DFT results

r²SCAN+rVV10 run on α-cristobalite SiO2(101) with 4.9 single silanols per nm², band of the O-H stretch of hydrogen-bonded OH bonded to Si (one mode per cell) at the reacting site before the step O-Hf(OMe)3* + H2S → O-Hf(OMe)2(SH)* + MeOH (earlier: Hf(OMe)4 monomer binds at O-H and loses OMe as MeOH), 1.6 nm² cell (remark: such values missed their lab check in r2SCAN+rVV10; rough for a hydrogen-bonded group) finished: anharmonic wavenumber ν̃_anh (Morse approximation) = 3121 cm^-1